Al3Ni5 [No. 65], Al_Ni antisite paired with an Ni interstitial, lowest such form found, with the a axis shorter than b by r2SCAN + dilute-defect thermodynamics (remark: not checked against measurements) => apparent defect formation energy at 300 °C, stoichiometric composition 4.07 eV, apparent activation energy of defect formation at 300 °C for a 0.2 at.% Al excess 3.80 eV, apparent activation energy of defect formation at 300 °C for a 0.2 at.% Ni excess 4.34 eV
the first transition state in the aqueous cleavage of the Si-Ge bond of Si(GeH3)2(OH)-GeH3 (a cluster model of SiGe) by F⁻, 3 further explicit waters, etchant at 1 mol/L, associative path; at this point: Si-F forms by B3LYP-D4/C-PCM => length of the Si–Ge bond to the leaving group 2.398 Å, magnitude of the imaginary vibrational frequency 99 1/cm, length of the forming Si–F bond 2.169 Å, bond angle between the attacking and departing groups 80 °
α-cristobalite SiO2(101) surface with a single-silanol density of 4.9 nm⁻², reaction O-Hf(OMe)3* + H2O + H2O → O-Hf(OH)(OMe)2* + MeOH + H2O (co-reactant's ligand exchange; following O-H* + Hf(OMe)4 → O-Hf(OMe)3* + MeOH; the grafted Hf is bonded to one O and one OH of the surface), 1.63 nm² cell by r2SCAN+rVV10 => Hf-O internuclear distance across the new bond in the optimized product structure 2.04 Å
4H-silicon carbide, Ag(C) center, 4H polytype, hexagonal (h) C site, charge +3, no free-carrier scattering, 1e20 defects/cm³, averaged over directions by HSE06 (partly with r2SCAN force constants) + T-matrix and Boltzmann transport (remark: the same calculation in r2SCAN missed its lab check on dopants that give free carriers; the defect's scattering is probably a little low; from a small supercell, whose images affect the defect strongly) => thermal conductivity (lattice part, 200 K) 187 W/(m K), thermal conductivity (lattice part, 400 K) 125 W/(m K), thermal conductivity (lattice part, 600 K) 93.2 W/(m K)
Nb–Ir pair (neutral atoms, isolated), lowest electronic state found, spin-unrestricted by scalar-relativistic r2SCAN => twice the total spin projection (2S_z) at 1 Å 2, twice the total spin projection (2S_z) at 1.1 Å 2, twice the total spin projection (2S_z) at 1.3 Å 2, twice the total spin projection (2S_z) at 1.4 Å 2, twice the total spin projection (2S_z) at 1.5 Å 2, twice the total spin projection (2S_z) at 1.6 Å 2
wurtzite GaN co-doped with Zn (16.7% of cation sites) and Ta (8.33% of cation sites), stress-free, one quasi-random Ga36Zn8Ta4N48 cell, lowest unconstrained path found for polarization reversal in 48 formula units by r2SCAN+rVV10 => transition-state volume per cation 23.84 Å3, axial ratio c/a of the saddle-point configuration 1.634, calculated energy band gap (at the transition state) 1.75 eV
unsupported 8-cation-layer Hf0.5Zr0.5O2 (112) slab cleaved from the tetragonal P42/nmc phase, indexed on a 3.6 × 3.6 × 5.2 Å cell, Hf and Zr in alternate planes, with 3 × (O added as a peroxide) on each face per 37 Å² cell by r2SCAN+rVV10 (remark: not checked against measurements; only metastable; rough) => E(triplet) − E(singlet) 3.3 eV
B-doped wurtzite GaN with B on 16.7% of cation sites, (0001) film at +2% biaxial strain, one quasi-random Ga40B8N48 cell by DFT-r2SCAN (remark: not checked against measurements) => kt2 (electromechanical coupling) 1.9 %
gaseous AlBr3(CO)⁻, doublet, anion of: tribromo(carbonyl)aluminium by ωB97X-D3(BJ) => most positive spin population of an individual bromine atom from Hirshfeld analysis 0.04, Hirshfeld spin on the bound CO 0.80
gaseous Mo(OH)2, name: dihydroxomolybdenum by ωB97X-D3(BJ) => zero-point vibrational energy 0.700 eV, harmonic frequency of the softest vibrational mode 129 1/cm, highest vibrational frequency in the harmonic approximation 3886 1/cm
HNMe2 adsorbed on Si(100)-(2×1), with one H on each dimer atom, coverage 0.85 per nm², intact by HSE06-D3//r2SCAN+rVV10 (remark: not checked against measurements) => electronic adsorption energy ΔE_ads, exothermic negative -0.34 eV
amorphous 2:1:2 indium-gallium-zinc oxide, Zn atom (bonded to 4 O; 3.70 Å from the defect) at an O vacancy holding one H (charge +1; as H on metal; the missing O was bonded to 3 In and 1 Ga; nearest metals Ga at 1.8 Å, In at 2.4 Å, In at 2.5 Å, In at 2.5 Å and Ga at 3.6 Å) by HSE06 on r2SCAN geometries (remark: such values missed their lab check; a learned potential made the glass) => ⁶⁷Zn NQCC (C_Q) -26.3 MHz
Ni2SrGe [No. 194], (10-11) top surface, current along [-12-10], single crystal with fully diffuse surfaces by r2SCAN + a Boltzmann size-effect model (remark: not checked against measurements; its bulk resistivity comes from a calculation that missed its lab check) => resistivity at 295 K for a film thickness of 5 nm 15.9 micro-ohm cm, resistivity at 295 K for a film thickness of 10 nm 11.8 micro-ohm cm, resistivity at 295 K for a film thickness of 20 nm 9.69 micro-ohm cm
a Ge dangling bond (backed by two Si and one Ge) near the interface of SiO2 on relaxed Si0.25Ge0.75(001), 1.4 Å into the Si0.25Ge0.75 from interface 1, Fermi level at the VBM of Si0.25Ge0.75, against H2 molecules by HISS (remark: one site in one model; not checked against measurements) => formation energy of the defect in charge state +1 relative to the same site passivated by hydrogen 0.84 eV, formation energy of the defect in charge state 0 relative to the same site passivated by hydrogen 0.89 eV, formation energy of the defect in charge state -1 relative to the same site passivated by hydrogen 1.67 eV
amorphous In-Ga-Zn oxide (In:Ga:Zn = 4:1:1), 12 Ga atoms, defect-free, quenched sample 3 by DFT-r2SCAN (remark: not checked against measurements; a learned potential made the glass) => average initial-state chemical shift in Ga 1s binding energy for the 7 sites that are 4-fold coordinated by oxygen, referenced to the mean over all gallium sites 0.01 eV, average initial-state chemical shift in Ga 1s binding energy for the 4 sites that are 5-fold coordinated by oxygen, referenced to the mean over all gallium sites 0.01 eV
gaseous Mg(NH2)(NEt2), name: amido(diethylamido)magnesium by ωB97X-D3(BJ) => Hirshfeld atomic charge of Mg 0.63 e, Hirshfeld fragment charge of the amide (NH2) ligand -0.36 e, sum of Hirshfeld atomic charges over the diethylamido ligand -0.28 e
an O vacancy in a stack of monoclinic HfO2(001) between TaN(001) electrodes, 6.2 Å from the electrode's outer plane at interface 2, in the monoclinic HfO2, at a site bonded to 3 Hf, 7.5×10¹³ per cm² by LAK (remark: one site in one model; not checked against measurements) => ΔEf at the gate-electrode Fermi level, O2 molecules as reference 6.87 eV, oxygen scavenging energy of this site, with the O ending as an interstitial in the electrode interior (negative = favorable) 4.73 eV, E_scav(O), this site → pre-existing V_N in the electrode (negative = exothermic) 4.68 eV, segregation energy of this site's O to the nearer interface (negative = segregation favored) 1.04 eV
clean NiSi(010) (Pnma setting, b the shortest axis), C atom (in CH3; bonded to 3 H, and to Si of the surface) of reacted AlMe2(OiPr) (split into C4H10AlO (on Ni and Si) and CH3 (on Si)), coverage 0.44 per nm² by r2SCAN ΔSCF on r2SCAN+rVV10 geometries (remark: its lab check passed, but had no case like this; the thin slab distorts; the surface is metastable, as it has a lower form; other products may be lower) => C 1s XPS peak position on a Fermi-referenced binding-energy scale calibrated with one measured line 283.59 eV
surface decomposition of TiHBr3* to TiBr3* + H* on the Al termination of Al3Ti(110) by harmonic transition-state theory on rev-vdW-DF2 (remark: this method missed its lab check on barriers) => log10 of the rate constant of the forward reaction in s⁻¹ at 200 °C 6.4, log10 of the rate constant of the forward reaction in s⁻¹ at 300 °C 7.7, log10 of the rate constant of the forward reaction in s⁻¹ at 400 °C 8.6
gas-phase dissociative electron attachment e⁻ + InMeBr2 → InMeBr⁻ + Br by ωB97M-V//ωB97X-D3(BJ) (remark: not checked against measurements) => 0 K thermochemical limit for the reaction 1.21 eV
amorphous In-Ga-Zn oxide (In:Ga:Zn = 5:1:3), O atom (bonded to 2 In and 1 Zn; to 2 In and 2 Zn without the defect; 2.71 Å from the defect) at an O vacancy (charge +2; the missing O was bonded to 1 Ga and 2 Zn; nearest metals Zn at 2.4 Å, Ga at 2.5 Å, Zn at 2.7 Å, Zn at 3.0 Å and Zn at 3.4 Å) by LAK on r2SCAN geometries (remark: such values missed their lab check; a learned potential made the glass; includes a lasting rearrangement of the glass) => ¹⁷O quadrupole coupling constant (C_Q) 4.43 MHz
gaseous bis(pentamethylcyclopentadienyl)strontium (Sr(C5Me5)2), C atom (bonded to 3 H and C; one of 10 alike), isolated molecule by r2SCAN+rVV10 => shortest C–H bond length 1.09 Å, d_max(C–H) 1.10 Å, C-C bond distance 1.50 Å
pseudomorphic Os on Cu(110) by rev-vdW-DF2 (remark: the same calculation in r2SCAN+rVV10 missed its lab check on wetting) => energy cost per atom of growing monolayer 3 from strain-free bulk metal 0.87 eV
initially bare bixbyite In2O3(111) surface at an adsorbed HBr coverage of 1.7 nm⁻², reaction HBr(g) → HBr(surface, split or whole), 1.78 nm² cell by RPBE//r2SCAN+rVV10 (remark: not checked against measurements) => average reaction energy from zero to this coverage -1.96 eV, mean ΔE_rxn from 0.6 nm⁻² up to this coverage -1.91 eV